First-principles data

When vacancy-mediated migration of rhodium in hexagonal TaN [P-62m] (on Ta's site, paired with a vacancy of Ta, rich limits set by the pure elements or spontaneous vacancies, ignoring other compounds) is calculated with RPBE on r2SCAN geometries (remark: the same calculation in r2SCAN missed its lab check; may not be converged with the cell's size; diffusion in real samples may be far faster), the activation energy of diffusion with equilibrium vacancies (Ta-rich) is 5.34 eV and the activation energy of diffusion with equilibrium vacancies (N-rich) is 3.38 eV.

When an O atom (bonded to 1 Si at 1.61 Å and 2 Hf at 2.16 to 2.22 Å; 3.9 Å from the defect's centre; 1.0 Å into the amorphous HfO2 from the interface) at an O vacancy with added H (charge -1; 1.5 Å into the amorphous HfO2 from the interface) in a stack of a-HfO2 on a-SiO2 is calculated with hybrid DFT (HSE06) (remark: one small model of the interface), the intrinsic-atomic-orbital (IAO) charge of O (ground state) is -0.85 e.

We ran r2SCAN+rVV10 on the band of the antisymmetric Si-C stretch of CH3 bonded to Si (mixed with the motion of the slab's own bonds; rock of CH3 bonded to Si; 2 modes per cell) at the reacting site before the step O-SiMe3* + MoO2Cl2 → O-MoO2Cl* + SiMe3Cl (earlier: SiMe3(NMe2) binds at O-H and loses NMe2 as HNMe2) on hydroxylated α-cristobalite SiO2(101) (single silanols, 4.9 OH/nm²) (1.6 nm² cell) and found that its mean length of the stretching bonds is 1.859 Å and its Cartesian force constant between the bond's two atoms (along the bond) is 15.3 eV/Å².

When an In atom (with a share of the trapped electrons; neighbours O at 2.10, 2.17 and 2.21 Å; nearest metal In at 2.82 Å; 3.06 Å from the defect) at interstitial H (charge -1; as a hydroxyl; nearest metals In at 2.6 Å, In at 2.8 Å, In at 2.8 Å, In at 2.8 Å and In at 2.8 Å) in amorphous In-Zn oxide (In:Zn = 5:1) is calculated with DFT (r2SCAN) (remark: a learned potential made the glass; it may ionize in a larger cell; metals trap two of the electrons, and in HSE06 such forms are almost never as stable as charge +1; includes a lasting rearrangement of the glass), the gain of s electrons in the atom's sphere (relative to the same atom without the defect) is 0.21.

When a wurtzite Al0.67Sc0.33N(0001) film sandwiched between Ti-terminated TiN(111) electrodes under short-circuit conditions (8 cation planes thick, ordered alloy with zigzag chains of the rarer cation, rock-salt TiN strained to fit the film, abrupt single-domain model, polarized from bottom to top, with one added N atom in the layer of cation plane 4 from the bottom, one per 55 Å², neutral cell, planes counted from the interface that the polarization points away from) is calculated with r2SCAN+rVV10 (remark: not checked against measurements; the electrode is strained by up to 5.6%), the density of states at the Fermi level in cation plane 7 is 0.0079 per eV per cation and the density of states at the Fermi level in cation plane 8 is 0.031 per eV per cation.

When interstitial C at the Si core of the Frank partial of vacancy type in hexagonal SiC [P6_3mc] (4H polytype, Burgers vector 1/4[0001], line along ⟨11-20⟩, fault plane (0001), lowest core structure found, one defect per 12.3 Å of line) is calculated with DFT (r2SCAN) (remark: this method missed its lab check in Si; may include the metastable core's own relaxation), the binding energy to the dislocation (positive if they attract, Fermi level 0.57 eV above the valence band) is 5.28 eV and the binding energy to the dislocation (positive if they attract, Fermi level 1.74 eV above the valence band) is 5.83 eV.

We ran r2SCAN with a full core hole on an O atom (neighbours Ga at 1.89 Å (which has 5 O), Ga at 1.91 Å (5 O), In at 2.20 Å (6 O)) in amorphous In-Ga-O with In:Ga = 1:2 (defect-free, quenched sample 3, 1 eV broadening, energy scale calibrated to ZnO's measured peak) (remark: not checked against measurements; a learned potential made the glass) and found that its peak cross-section of the O K-edge absorption (1st of 4 peaks) is 1.28 Mb, its peak cross-section of the O K-edge absorption (2nd of 4 peaks) is 0.87 Mb, its peak cross-section of the O K-edge absorption (3rd of 4 peaks) is 0.73 Mb and its peak cross-section of the O K-edge absorption (4th of 4 peaks) is 0.50 Mb.

We ran r2SCAN+rVV10 on a polar Pca2_1 ZrO2(001) slab between the Ti faces of two TiN(111) electrodes shorted together (8 cation planes thick, rock-salt TiN strained to fit the film, abrupt single-domain model, polarization counted from cubic fluorite, with 1/2 O added and 1/2 H added for each outermost cation at its top interface, polarized away from the top interface, at the interface that the polarization points away from) (remark: not checked against measurements) and found that its greatest height of the film's O beyond its outermost cations is 1.78 Å.

We ran HSE06//r2SCAN+rVV10 on the reaction H(surface) + 1/2 Cl2(g) → Cl(surface) + 1/2 H2(g) on germanium (110), monolayer hydrogen-terminated (one H per top Ge atom), after 0.7 H per nm² are replaced by chlorine (1.36 nm² cell) (remark: r2SCAN+rVV10 missed its lab check on metals) and found that its mean reaction energy (from zero up to this coverage) is -1.50 eV.

When the complex formed by a silicon-for-aluminum substitution and a calcium-for-aluminum substitution (Si(Al)–Ca(Al)) in sapphire (Al2O3) (charge +2, spin 1, about C1 symmetry, nucleus: O with 3 Al at 1.86 to 1.94 Å, 1 O at 2.13 Å and 1 Ca at 2.14 Å, 5.82 Å from the atom with the most spin) is calculated with DD-PBE0 on HSE06 geometries, the isotropic ¹⁷O hyperfine coupling a is -36.9 MHz, the axial ¹⁷O hyperfine coupling b (A∥ = a + 2b) is -36.6 MHz, the quadrupole coupling eQVzz/h of ¹⁷O is -6.93 MHz and the net spin on the atom (in its Voronoi cell) is 0.435 electrons.

We ran r2SCAN on HSE06 geometries on the complex formed by a gallium-for-zirconium substitution and a chlorine-for-oxygen substitution (Ga(Zr)–Cl(O)) in monoclinic ZrO2 [P2_1/c] (charge +1, spin 1/2, on the O site with 3 Zr at a mean 2.09 Å, about C1 symmetry, nucleus: O with 1 Ga at 2.07 Å and 3 Zr at 2.26 to 2.30 Å, 2.63 Å from the atom with the most spin) (remark: this charge is never the stable one) and found that its quadrupole coupling eQVzz/h of ¹⁷O is -2.40 MHz and its net spin on the atom (in its Voronoi cell) is 0.025 electrons.

When an O atom (bonded to 1 H at 0.99 Å, 1 Zn at 2.05 Å and 1 In at 2.15 Å; bonded to the added H; 3.4 Å into the amorphous InGaZn4O7 from the interface) at an O vacancy with added NH (charge +6; 1.6 Å into the amorphous InGaZn4O7 from the interface) in a stack of a-HfO2 on a-InGaZn4O7 is calculated with hybrid DFT (HSE06) (remark: one small model of the interface; includes a wider rearrangement of the stack; an unsure alignment; atoms move off their sites; the passivant doesn't stay bonded at the defect), the intrinsic-atomic-orbital (IAO) charge of O (ground state) is -0.91 e.

When the nearest metal to an H on metal at an O vacancy holding one H (charge -1; with two electrons trapped on metals) in amorphous In-Zn-O with In:Zn = 1:3 is calculated with r2SCAN ΔSCF (remark: not checked against measurements; a learned potential made the glass; without the cell's charged background, about 0.2 eV higher per unit of positive charge; most sites may ionize in a larger cell; some sites aren't minima in HSE06; some sites include a lasting rearrangement of the glass; most sites are probably less stable than at charge +1), the core-level Zn 2p binding-energy shift (relative to its element's mean in the defect-free film, mean over 23 sites where that is Zn) is 0.07 eV, the core-level Zn 2p binding-energy shift (relative to its element's mean in the defect-free film, lowest of 23 sites where that is Zn) is -0.29 eV and the core-level Zn 2p binding-energy shift (relative to its element's mean in the defect-free film, highest of 23 sites where that is Zn) is 0.62 eV.

We ran hybrid DFT (HSE06) on a ruthenium-for-aluminum substitution (Ru(Al)) in wurtzite AlN (charge 0, spin 1/2, about C1 symmetry, nucleus: Al with 4 N at 1.84 to 1.89 Å, 3.21 Å from the atom with the most spin) (remark: the isotropic part lacks core polarization) and found that its principal ²⁷Al hyperfine value (smallest in size) is 15.2 MHz, its principal ²⁷Al hyperfine value (middle in size) is 15.8 MHz and its principal ²⁷Al hyperfine value (largest in size) is 20.0 MHz.

We ran hybrid DFT (HSE06) on the complex formed by a sulfur-for-oxygen substitution and a fluorine-for-oxygen substitution (S(O)–F(O)) in m-HfO2 (charge 0, spin 1/2, on the O site with 3 Hf at a mean 2.08 Å and the O site with 3 Hf at a mean 2.08 Å, about C1 symmetry, nucleus: F with 3 Hf at 2.14 to 2.30 Å, part of the defect, 2.3 Å from the atom with the most spin) (remark: this charge is never the stable one; in a test radical the isotropic part was over 25% off the all-electron value) and found that its isotropic ¹⁹F hyperfine coupling a is 67.0 MHz and its axial ¹⁹F hyperfine coupling b (A∥ = a + 2b) is 15.9 MHz.

We ran optB88-vdW//rev-vdW-DF2 on MoI3* → MoI2* + I* on the Si-terminated Mo5Si3(110) surface (remark: the same calculation in rev-vdW-DF2 missed its lab check; close to its periodic image, so may depend on the cell's size; the barrier may be too low, as DFT didn't follow the whole path) and found that its activation barrier from the adsorbed reactant is 0.35 eV.

We ran r2SCAN with a full core hole on an O atom (neighbours Ga at 1.83 Å (which has 4 O), Ga at 1.86 Å (4 O), Ga at 1.92 Å (5 O)) in amorphous 2:3:1 indium-gallium-zinc oxide (defect-free, quenched sample 8, 1 eV broadening, energy scale calibrated to ZnO's measured peak) (remark: such values missed their lab check; a learned potential made the glass) and found that its onset of the O K-edge absorption (where the cross-section reaches 0.25 Mb) is 533.09 eV, its centroid of the O K-edge absorption (over 528 to 548 eV) is 538.99 eV, its peak energy of the O K-edge absorption (1st of 2 peaks) is 537.8 eV and its peak energy of the O K-edge absorption (2nd of 2 peaks) is 542.8 eV.

When a C atom (bonded to O and Co, and to Cu of the surface; one of 2 alike) of intact adsorbed Co(CO)3(NO) on bare Cu(111) surface (coverage 1.14 per nm²) is calculated with r2SCAN ΔSCF on r2SCAN+rVV10 geometries (remark: not checked against measurements), the core-level C 1s binding-energy shift (relative to C bonded to O and Co in gaseous Co(CO)3(NO), after adding the adsorbate-free surface's work function) is -2.91 eV, the initial-state part of the C 1s shift (relative to C bonded to O and Co in gaseous Co(CO)3(NO), after adding the adsorbate-free surface's work function) is -0.03 eV and the final-state (screening) part of the C 1s shift (relative to C bonded to O and Co in gaseous Co(CO)3(NO), after adding the adsorbate-free surface's work function) is -2.88 eV.

We ran TASK on r2SCAN+rVV10 geometries on a shorted capacitor of polar (Pca21) Hf0.5Zr0.5O2 (001) between Mo(110) electrodes (8 cation planes thick, ordered alloy, bcc Mo strained to fit the film, abrupt single-domain model, polarization counted from cubic fluorite, with Sc in place of all the outermost cations and 1/2 O removed for each outermost cation at its top interface, polarized away from the top interface) (remark: not checked against measurements) and found that its shift of the top interface's electron barrier from the stoichiometric interface's is 1.00 eV.

We ran DFT (r2SCAN) on cubic SrTiO3 (Pm-3m) with Zr at 3.7% of the Ti positions and a dopant density of 6.2 × 10²⁰ /cm³ (periodic array of neutral dopants, at the undoped r2SCAN lattice, no spin-orbit coupling) (remark: not checked against measurements; forms that distort the whole host were lower) and found that its shift on doping of the lowest level into which the conduction band edge splits is 0.019 eV, its spectral weight of the lowest level into which the conduction band edge splits is 90 %, its shift on doping of the second-lowest level into which the conduction band edge splits is 0.228 eV and its spectral weight of the second-lowest level into which the conduction band edge splits is 9 %.

When a hydroxyl's O at interstitial H (charge +1) in amorphous Ga-Zn oxide (Ga:Zn = 5:1) is calculated with LAK ΔSCF on r2SCAN geometries (remark: a learned potential made the glass; some sites include a lasting rearrangement of the glass), the scatter (1σ) of the core-level O 1s binding-energy shift (over 33 sites) is 0.43 eV.

We ran HSE06 on r2SCAN geometries on an O atom (bonded to 4 Zn; 3.32 Å from the defect) at interstitial H (charge -1; as H on metal; nearest metals Zn at 1.6 Å, Zn at 1.8 Å, Ga at 3.2 Å, Ga at 3.4 Å and Zn at 3.5 Å) in amorphous Ga-Zn-O with Ga:Zn = 1:2 (remark: such values missed their lab check; a learned potential made the glass; usually not the lowest form at this charge; includes a lasting rearrangement of the glass) and found that its quadrupole coupling C_Q of ¹⁷O is 1.60 MHz.

We ran DFT (r2SCAN) on an added Ag atom in a-LaAlO3 (charge +1, mean over cells) (remark: not checked against measurements; a learned potential made the glass) and found that its barrier to migrate 10 Å from its lowest site is 1.98 eV.

We ran DFT (r2SCAN) on an O atom (neighbours Ga at 1.86 Å (which has 4 O), Ga at 1.87 Å (3 O), Zn at 1.96 Å (5 O); 3.31 Å from the defect) at an O vacancy holding one H (charge 0; as H on metal; the missing O was bonded to 1 In, 1 Ga and 1 Zn; nearest metals Ga at 2.1 Å, Zn at 2.2 Å, In at 2.2 Å, Zn at 3.3 Å and Zn at 3.5 Å) in amorphous 1:3:6 indium-gallium-zinc oxide (remark: not checked against measurements; a learned potential made the glass; it may ionize in a larger cell; this form is never the stable one in HSE06) and found that its isotropic ¹⁷O hyperfine coupling is -81.0 MHz, its principal ¹⁷O hyperfine value (smallest in size) is -72.0 MHz, its principal ¹⁷O hyperfine value (middle in size) is -73.0 MHz and its principal ¹⁷O hyperfine value (largest in size) is -97.0 MHz.